Computed values

NbMo3C2N2 (space group P-6m2), neutral molybdenum vacancy defect (next to 6 C), relative to the pure elements, supercell of 32 atoms; PET-OMAD-S (machine-learned potential); formation energy: 5.25 eV
RhNi4CuAl6 (space group Amm2), neutral nickel vacancy defect (site 4 of 4), relative to the pure elements, supercell of 24 atoms; HSE06 hybrid DFT (remark: doubtful: it includes the strain energy of another functional's geometry); formation energy: 1.33 eV
ScInCrF6 (space group C2), neutral native fluorine interstitial, relative to the pure elements, supercell of 27 atoms; optPBE-vdW (remark: doubtful: it includes the strain energy of another functional's geometry); formation energy: -3.72 eV
Mg6VFeO8 (space group P4/mmm), neutral vanadium-on-magnesium antisite defect (site 1 of 3), relative to the pure elements, supercell of 32 atoms; GGA-PBEsol; formation energy: 2.45 eV
Mo3VS5Se3 (space group Pm), neutral vanadium-on-selenium antisite defect (site 2 of 3), relative to the pure elements, supercell of 24 atoms; r2SCAN meta-GGA (remark: doubtful: it includes the strain energy of another functional's geometry); formation energy: 2.22 eV
Mg2ScCu (space group P4mm), neutral copper-on-scandium antisite defect, relative to the pure elements, supercell of 32 atoms; r2SCAN meta-GGA; formation energy: 1.12 eV
Mg2Cd4Se3Te3 (space group Cm), neutral selenium vacancy defect (site 2 of 3), relative to the pure elements, supercell of 36 atoms; r²SCAN+SOC (remark: doubtful: it includes the strain energy of another functional's geometry); formation energy: 3.62 eV
In6AsSb5 (space group P4mm), neutral antimony vacancy defect (site 1 of 5), relative to the pure elements, supercell of 24 atoms; rMS-RPBEl (remark: doubtful: it includes the strain energy of another functional's geometry); formation energy: 0.57 eV
Mg6ZnGa (space group Amm2), neutral magnesium vacancy defect (site 2 of 4), relative to the pure elements, supercell of 32 atoms; DFT-LDA (remark: doubtful: it includes the strain energy of another functional's geometry); formation energy: 0.45 eV
PtPd14Bi (space group Amm2), neutral Pd vacancy (site 5 of 7), 32-atom cell, from the pure elements; SevenNet-l3i5 (machine-learned potential); formation energy: 1.13 eV
Ba2RuAlO6 (space group R-3m), neutral ruthenium-on-aluminum antisite defect (site 2 of 2), relative to the pure elements, supercell of 40 atoms; MACE-MPA-0 (machine-learned potential) (remark: not the ground state); formation energy: 4.77 eV
VRu2Zn (space group Fm-3m), neutral zinc vacancy defect, relative to the pure elements, supercell of 32 atoms; PET-MAD-S 1.6 (machine-learned potential); formation energy: 2.61 eV
Pt2BiSe3 (space group R-3m), neutral Pt vacancy (6-fold site), 48-atom cell, from the pure elements; GAM (remark: doubtful: it includes the strain energy of another functional's geometry); formation energy: -0.24 eV
VHfTaC3 (space group P3m1), neutral tantalum-on-vanadium antisite defect, relative to the pure elements, supercell of 24 atoms; GGA-PBEsol; formation energy: -0.39 eV
ZnCrAlS4 (space group Imma), neutral sulfur vacancy defect (next to 1 Al, 2 Cr and 1 Zn), relative to the pure elements, supercell of 28 atoms; GGA-PBEsol; formation energy: 3.55 eV
In2SeS (space group Imm2), neutral In vacancy (site 1 of 4), 32-atom cell, from the pure elements; HSE06+D3(BJ) (remark: doubtful: it includes the strain energy of another functional's geometry); formation energy: 3.30 eV
Sr2PtH4 (space group I4/mmm), neutral native platinum interstitial, relative to the pure elements, supercell of 35 atoms; MS0 (remark: doubtful: it includes the strain energy of another functional's geometry); formation energy: -0.03 eV
LaScPd2 (space group P4/mmm), neutral palladium-on-scandium antisite defect, relative to the pure elements, supercell of 32 atoms; MACE-MPA-0 (machine-learned potential); formation energy: 0.94 eV
Cs2ScAgF6 (space group Fm-3m), neutral Ag interstitial, 40-atom cell, from the pure elements; PET-OMat-S+D3(BJ) (machine-learned potential); formation energy: 3.48 eV
Ca3GaN (space group Pm-3m), neutral gallium vacancy defect, relative to the pure elements, supercell of 35 atoms; HSE06 hybrid DFT (remark: doubtful: it includes the strain energy of another functional's geometry); formation energy: 0.58 eV
CaNi4Al8 (space group C2/m), neutral Ni vacancy, 26-atom cell, from the pure elements; DFT-LDA (remark: doubtful: it includes the strain energy of another functional's geometry); formation energy: 2.29 eV
Hf5CuZn4 (space group P4/mmm), neutral hafnium vacancy defect (site 1 of 3), relative to the pure elements, supercell of 40 atoms; GGA-PBEsol; formation energy: 1.95 eV
TiNi3Si4 (space group Pmc21), neutral Ni vacancy (8-fold site), 32-atom cell, from the pure elements; DFT-LDA (remark: doubtful: it includes the strain energy of another functional's geometry); formation energy: 1.99 eV
In6PAs5 (space group R3), neutral As-on-In antisite (site 4 of 4), 48-atom cell, from the pure elements; DFT-LDA (remark: doubtful: it includes the strain energy of another functional's geometry); formation energy: 1.62 eV